Computed values

According to r²SCAN+rVV10, Sc5Ge4Se14(001) in C2/m has a surface energy of 0.14 J/m2. At the r2SCAN level, Hf4Si3As5 in P-42m shows a density of 9.10 g/cm³, an energy above competing phases of 8 meV/atom, a cohesive energy of 5.26 eV/atom and a states at Fermi level of 0.27 per eV per atom. According to r2SCAN, PbGeO4 in Pbcn has an energy of formation of -1.41 eV/atom. At the r²SCAN+rVV10 level, ZnSbO3F in Cm shows a density of 6.21 g/cm³, an energy above competing phases of 23 meV/atom and a cohesive energy of 4.21 eV/atom.